DFT results

When Ti<sub>4</sub>Ta<sub>2</sub>In<sub>3</sub>C<sub>3</sub> (space group C2/c, no. 15) is calculated with r2SCAN meta-GGA, the electrons per atom (filled shells, Ti 3d) is 2.8, the band centre from the Fermi level (filled shells, Ti 3d) is -2.49 eV, the electrons per atom (filled shells, Ta 5d) is 3.9, the band centre from the Fermi level (filled shells, Ta 5d) is -3.29 eV, the electrons per atom (filled shells, In 5s) is 1.1 and the band centre from the Fermi level (filled shells, In 5s) is -5.84 eV.

We ran r2SCAN meta-GGA on MgCoRh2C (space group P4/mmm) and found that its electrons per atom (filled shells, Co 3d) is 7.7, its band centre from the Fermi level (filled shells, Co 3d) is -2.27 eV, its electrons per atom (filled shells, Rh 4d) is 8.2, its band centre from the Fermi level (filled shells, Rh 4d) is -2.89 eV, its electrons per atom (filled shells, C 2p) is 3.3 and its band centre from the Fermi level (filled shells, C 2p) is -5.87 eV.

When ScZr<sub>2</sub>N<sub>3</sub> (space group P-3m1, no. 164) is calculated with r2SCAN meta-GGA, the electrons per atom (filled shells, Sc 3d) is 1.5, the band centre from the Fermi level (filled shells, Sc 3d) is -4.11 eV, the electrons per atom (filled shells, Zr 4d) is 2.4, the band centre from the Fermi level (filled shells, Zr 4d) is -4.35 eV, the electrons per atom (filled shells, N 2p) is 4.2 and the band centre from the Fermi level (filled shells, N 2p) is -4.92 eV.

When LaCuZnGe2 (space group I-4m2) is calculated with r2SCAN meta-GGA, the electrons per atom (filled shells, Zn 3d) is 9.9, the band centre from the Fermi level (filled shells, Zn 3d) is -8.24 eV, the electrons per atom (filled shells, Ge 4s) is 1.4, the band centre from the Fermi level (filled shells, Ge 4s) is -9.41 eV, the electrons per atom (filled shells, Ge 4p) is 3.3 and the band centre from the Fermi level (filled shells, Ge 4p) is -3.57 eV.

When Cs<sub>4</sub>Rb<sub>3</sub>NaBr<sub>8</sub> (space group R-3m, no. 166) is calculated with r2SCAN+rVV10, the electrons per atom (filled shells, Cs 5p) is 6.0, the band centre from the valence band top (filled shells, Cs 5p) is -6.37 eV, the electrons per atom (filled shells, Rb 4p) is 6.0, the band centre from the valence band top (filled shells, Rb 4p) is -8.65 eV, the electrons per atom (filled shells, Br 4p) is 5.8 and the band centre from the valence band top (filled shells, Br 4p) is -0.39 eV.

When Ti<sub>2</sub>Co<sub>3</sub>Zn (space group P4/mmm, no. 123) is calculated with r2SCAN meta-GGA, the electrons per atom (filled shells, Ti 3d) is 3.0, the band centre from the Fermi level (filled shells, Ti 3d) is -2.46 eV, the electrons per atom (filled shells, Co 3d) is 7.9, the band centre from the Fermi level (filled shells, Co 3d) is -2.40 eV, the electrons per atom (filled shells, Zn 3d) is 10 and the band centre from the Fermi level (filled shells, Zn 3d) is -7.45 eV.

When CaYbAgSi<sub>3</sub> (space group Fmmm, no. 69) is calculated with r2SCAN meta-GGA, the electrons per atom (filled shells, Si 3p) is 3.2 and the band centre from the Fermi level (filled shells, Si 3p) is -3.38 eV.

When Sr<sub>6</sub>BiFe(BO<sub>3</sub>)<sub>6</sub> (space group R-3, no. 148) is calculated with r2SCAN+U, the electrons per atom (filled shells, Bi 6s) is 1.9, the band centre from the valence band top (filled shells, Bi 6s) is -7.93 eV, the electrons per atom (filled shells, Bi 6p) is 1.2, the band centre from the valence band top (filled shells, Bi 6p) is -4.32 eV, the electrons per atom (filled shells, Fe 3d) is 5.6 and the band centre from the valence band top (filled shells, Fe 3d) is -6.12 eV.

When Cs<sub>2</sub>Rb<sub>3</sub>TlCl<sub>6</sub> (space group C2/m, no. 12) is calculated with r2SCAN+rVV10, the electrons per atom (filled shells, Tl 6p) is 0.7, the electrons per atom (filled shells, Cl 3p) is 5.8 and the band centre from the valence band top (filled shells, Cl 3p) is -1.00 eV.

We ran r2SCAN+rVV10 on Br₆K₅Rb (space group C2/m, No. 12) and found that its electrons per atom (filled shells, Rb 4p) is 6.0, its band centre from the valence band top (filled shells, Rb 4p) is -8.65 eV, its electrons per atom (filled shells, K 3p) is 6.0, its band centre from the valence band top (filled shells, K 3p) is -11.44 eV, its electrons per atom (filled shells, Br 4p) is 5.8 and its band centre from the valence band top (filled shells, Br 4p) is -0.48 eV.

When Sc<sub>4</sub>NiAl<sub>3</sub> (space group P4/mmm, no. 123) is calculated with r2SCAN meta-GGA, the electrons per atom (filled shells, Sc 3d) is 2.0, the band centre from the Fermi level (filled shells, Sc 3d) is -1.94 eV, the electrons per atom (filled shells, Ni 3d) is 8.8, the band centre from the Fermi level (filled shells, Ni 3d) is -2.12 eV, the electrons per atom (filled shells, Al 3p) is 2.4 and the band centre from the Fermi level (filled shells, Al 3p) is -2.66 eV.

When V<sub>2</sub>Mo<sub>4</sub>Ge<sub>3</sub>C<sub>3</sub> (space group C2/c, no. 15) is calculated with r2SCAN meta-GGA, the electrons per atom (filled shells, V 3d) is 3.9, the band centre from the Fermi level (filled shells, V 3d) is -2.82 eV, the electrons per atom (filled shells, Mo 4d) is 5.2, the band centre from the Fermi level (filled shells, Mo 4d) is -3.65 eV, the electrons per atom (filled shells, Ge 4s) is 1.4 and the band centre from the Fermi level (filled shells, Ge 4s) is -9.26 eV.

When Sr<sub>2</sub>PdPt<sub>4</sub>Ge<sub>3</sub> (space group P-4m2, no. 115) is calculated with r2SCAN meta-GGA, the electrons per atom (filled shells, Pd 4d) is 9.4, the band centre from the Fermi level (filled shells, Pd 4d) is -2.64 eV, the electrons per atom (filled shells, Pt 5d) is 9.1, the band centre from the Fermi level (filled shells, Pt 5d) is -3.57 eV, the electrons per atom (filled shells, Ge 4s) is 1.6 and the band centre from the Fermi level (filled shells, Ge 4s) is -9.09 eV.

We ran r2SCAN meta-GGA on CaPt<sub>4</sub>Ga<sub>2</sub>Al (space group R-3m, no. 166) and found that its electrons per atom (filled shells, Al 3p) is 2.1 and its band centre from the Fermi level (filled shells, Al 3p) is -5.24 eV.

We ran r2SCAN meta-GGA on GaTiVO<sub>6</sub> (space group P4<sub>2</sub>nm, no. 102) and found that its electrons per atom (filled shells, Ga 4s) is 0.4, its band centre from the valence band top (filled shells, Ga 4s) is -6.48 eV, its electrons per atom (filled shells, Ga 4p) is 0.7, its band centre from the valence band top (filled shells, Ga 4p) is -4.54 eV, its electrons per atom (filled shells, Ti 3d) is 1.9 and its band centre from the valence band top (filled shells, Ti 3d) is -3.68 eV.

When La<sub>3</sub>BiN (space group P6<sub>3</sub>/mmc, no. 194) is calculated with r2SCAN+rVV10, the electrons per atom (filled shells, Bi 6p) is 3.6, the band centre from the Fermi level (filled shells, Bi 6p) is -2.66 eV, the electrons per atom (filled shells, N 2p) is 3.8 and the band centre from the Fermi level (filled shells, N 2p) is -3.53 eV.